Q: What does r²SCAN give for Tl2CaO4 [Cmcm]?
A: The gap slope with pressure is 20.2 meV/GPa, the calculated gap slope with log volume is -2.59 eV, the calculated least direct gap slope with log volume is -2.82 eV and the hydrostatic bulk modulus is 128 GPa.

Task: estimate the r²SCAN result for Co3Ni5 [P2/m].
Answer: elastic constant (C11) 411 GPa, elastic constant (C12) 176 GPa, elastic constant (C13) 87.6 GPa, elastic constant (C22) 295 GPa, elastic constant (C23) 174 GPa and elastic constant (C33) 410 GPa

Task: estimate the HSE result for Cs4RbBr5 [Immm].
Answer: calculated band gap 5.5 eV

Task: estimate the r²SCAN result for MgSiO3 [Pbca].
Answer: hole mass (along a) 2.9 m_e, hole mass (along c) 18 m_e and hole mass (along b) 20 m_e

Q: What does r²SCAN give for MgZrPd2Zn2 [P-3m1]?
A: The absorption of a small sphere in water (400 to 700 nm) is 19 μm²/μm³ and the absorption of a small sphere in water (700 to 1350 nm) is 5.4 μm²/μm³.

Task: estimate the r²SCAN result for half-Heusler LiInGe [F-43m].
Answer: mean Bader charge (Li) 0.88 e, mean Bader charge (In) 0.28 e and mean Bader charge (Ge) -1.16 e

Q: What does r²SCAN give for NbNiAu [P-6m2]?
A: The mean Bader basin volume (Nb) is 13.7 Å³, the mean Bader basin volume (Ni) is 13.0 Å³ and the mean Bader basin volume (Au) is 18.5 Å³.

Task: estimate the r²SCAN result for La2RuIr3Si4 [P-4m2].
Answer: permittivity at 633 nm (ε1) 5.3 and permittivity at 633 nm (ε2) 13

Q: What does r²SCAN give for Pd5Bi2Sb2 [C2/m]?
A: The elastic constant (C11) is 83.0 GPa, the elastic constant (C12) is 76.2 GPa, the elastic constant (C13) is 75.9 GPa, the elastic constant (C22) is 105 GPa, the elastic constant (C23) is 76.5 GPa and the elastic constant (C33) is 122 GPa.

Q: What does r2SCAN+rVV10 shifted to the HSE06 gap give for C13H13ClCuN2O2 [P-1]?
A: The calculated onset above band gap is 0.06 eV, the onset of direct absorption at 10 per μm is 2.67 eV, the direct absorption at 589 nm is 0.00 per μm and the efficiency of an ideal solar cell 0.5 μm thick by direct absorption is 10.9 %.

Q: What does r²SCAN give for La3Sn5 [Cmcm]?
A: The unscreened plasma energy of free electrons is 2.45 eV, the least unscreened plasma energy over polarisations is 2.21 eV, the lowest plasmon is 12.97 eV, the sunlight absorbed by an opaque piece is 44 %, the daylight through a 10 nm film is 20 % and the width of hyperbolic range is 0.00 eV.

Task: estimate the r²SCAN result for Pd6In2Te [P-62m].
Answer: interband ε2 (0.5 eV) 51, interband ε2 (0.75 eV) 43, interband ε2 (1 eV) 46, interband ε2 (1.25 eV) 39, interband ε2 (1.5 eV) 28 and interband ε2 (2 eV) 22

Task: estimate the r²SCAN result for ZrTi3Si4 [Pm].
Answer: elastic constant (C44) 149 GPa, elastic constant (C55) 98.6 GPa, elastic constant (C66) 93.0 GPa, elastic constant (C15) -4.3 GPa, elastic constant (C25) 2.8 GPa and elastic constant (C35) -5.3 GPa

Q: What does r²SCAN give for LaEuPt2 [Amm2]?
A: The site moments (La) is 0.05 μB and the site moments (Eu) is 6.73 μB.

Task: estimate the r²SCAN result for Sc4Co2IrCu [R-3m].
Answer: mean Bader basin volume (Sc) 10.7 Å³, mean Bader basin volume (Co) 19.9 Å³, mean Bader basin volume (Ir) 27.4 Å³ and mean Bader basin volume (Cu) 21.3 Å³

Q: What does r²SCAN give for YSc3C2Te2 [P3m1]?
A: The shear modulus is 64.0 GPa, the Young's modulus is 159 GPa, the Poisson ratio is 0.24, the density is 5.41 g/cm³, the hydrostatic bulk modulus is 102 GPa and the universal anisotropy index is 0.09.

Q: What does r²SCAN give for LiCeSn2 [Cmcm]?
A: The mean Bader basin volume (Li) is 3.3 Å³, the mean Bader basin volume (Ce) is 25.0 Å³ and the mean Bader basin volume (Sn) is 35.4 Å³.

Q: What does r2SCAN+rVV10 give for FrAuUTe3 [Cmcm]?
A: The energy above hull is 0.0 meV/atom and the density is 8.01 g/cm³.

Task: estimate the r²SCAN result for Sc3Pt5 [Cmmm].
Answer: resistivity times mean free path along worst axis 23.7 ×10⁻¹⁶ Ω m²

Task: estimate the r²SCAN result for La4Mg5Co2 [P2/m].
Answer: permittivity at 633 nm (ε1) -8.1 and permittivity at 633 nm (ε2) 15

Task: estimate the r2SCAN+rVV10 result for PbO [Aem2].
Answer: electrons per atom (filled shells, Pb 6s) 1.7, band centre from the valence band top (filled shells, Pb 6s) -6.01 eV, electrons per atom (filled shells, Pb 6p) 1.2, band centre from the valence band top (filled shells, Pb 6p) -2.66 eV, electrons per atom (filled shells, O 2p) 4.9 and band centre from the valence band top (filled shells, O 2p) -2.29 eV

Q: What does r²SCAN give for TbNi2B2 [C2/c]?
A: The reflectance (450 nm) is 44 %, the reflectance (550 nm) is 52 %, the reflectance (633 nm) is 50 % and the reflectance (650 nm) is 52 %.

Task: estimate the r²SCAN result for TiNb14Al [P4/mmm].
Answer: bulk modulus 166 GPa

Task: estimate the r2SCAN+U result for SrNi2V2O8 [R-3].
Answer: largest spin moment within a sphere 1.68 μB

Q: What does r²SCAN give for La2Rh3ZnSb4 [P-4m2]?
A: The reflectance (450 nm) is 45 %, the reflectance (550 nm) is 44 %, the reflectance (633 nm) is 45 % and the reflectance (650 nm) is 45 %.

Task: estimate the r²SCAN result for Tl4UO2(CO3)3 [C2/c].
Answer: bulk modulus 27 GPa

Q: What does r²SCAN give for Ta2VFe [P4/mmm]?
A: The nearest neighbours (Ta–Fe) is 2.66 Å and the nearest neighbours (Ta–V) is 2.72 Å.

Q: What does r²SCAN give for LaAg2Ga2 [P4/nmm]?
A: The plasma frequency is 4.97 eV, the rms Fermi velocity is 5.77 ×10⁵ m/s, the resistivity times mean free path is 12.5 ×10⁻¹⁶ Ω m², the lowest plasma frequency is 4.34 eV, the highest plasma frequency is 5.26 eV and the resistivity times mean free path along best axis is 11.0 ×10⁻¹⁶ Ω m².

Task: estimate the r²SCAN result for BaSrGa2Ge2 [P63/mmc].
Answer: field gradient Vzz (Ge) -3.68 ×10²¹ V/m², field gradient's asymmetry (Ge) 0.00, quadrupole coupling size (Ge) 17.4 MHz and highest NQR line (Ge) 2.91 MHz

Q: What does r2SCAN+rVV10 give for Rb3Ce3GeS8 [R-3m]?
A: The quadrupole coupling size (Ge) is 6.21 MHz and the highest NQR line (Ge) is 1.03 MHz.

Q: What does HSE give for CsPb2NiCl8 [P-1]?
A: The calculated least direct gap is 0.29 eV.

Task: estimate the r²SCAN result for AlN [Fm-3m].
Answer: gap slope with pressure 36.8 meV/GPa, calculated gap slope with log volume -10.2 eV, calculated least direct gap slope with log volume -15.0 eV and hydrostatic bulk modulus 276 GPa
Experiment gives it a bulk modulus of 221 GPa (rock-salt, high-pressure phase, zero-pressure value, energy-dispersive XRD). Experiment gives AlN (wurtzite, P63mc) a pressure slope of the gap of 49 meV/GPa.